formula & symmetry & functional & remark & formation energy referenced to the R$\bar{3}$m phases of BaSrF$_{2}$ and CaSrF$_{2}$ [meV/atom] \\
\hline
monoclinic Ba$_{2}$CaSr$_{3}$F$_{6}$ & C2/m & rev-vdW-DF2 & doubtful: it includes the strain energy of another functional's geometry & 4.151 \\